Calculated properties

Ca2MnCrO6 in No. 2
functional: r²SCAN+U
magnetisation: 0.11 T

Na2CePuSe4 in No. 10
functional: r²SCAN+rVV10
magnetisation: 0.33 T

CsKF3 in No. 11
functional: r²SCAN
magnetisation: 0.11 T

RaFeAsO in No. 129
functional: r²SCAN
magnetisation: 0.036 T
spin polarisation at Fermi level: -69 %

TlV4O10 in No. 2
functional: r²SCAN+U
magnetisation: 0.057 T

Rb6RhF12 in No. 2
functional: r²SCAN
magnetisation: 0.065 T

RbK2CrF8 in P2/m
functional: r²SCAN+U
magnetisation: 0.12 T

Sr3Mn2WO9 in No. 15
functional: r²SCAN+U
magnetisation: 0.51 T
spin polarisation at Fermi level: 100 %

K2NpSnCl8 in No. 10
functional: r²SCAN+rVV10
magnetisation: 0.091 T

CaNi2(O2)(PO4)2 in Fddd
functional: r²SCAN+U
magnetisation: 0.14 T
spin polarisation at Fermi level: 100 %

BaU2S5 in No. 140
functional: r²SCAN
magnetisation: 0.24 T

BaRuV2O8 in No. 12
functional: r²SCAN
magnetisation: 0.13 T

CrNi3Rh2 in No. 12
functional: r²SCAN
magnetisation: 0.48 T
spin polarisation at Fermi level: -34 %

Li4Pu3TiS8 in No. 12
functional: r²SCAN
magnetisation: 0.58 T

Ba3Pu2O5S2 in No. 63
functional: r²SCAN
magnetisation: 0.38 T

MnCr3P6Te2O24 in No. 1
functional: r²SCAN+U
magnetisation: 0.18 T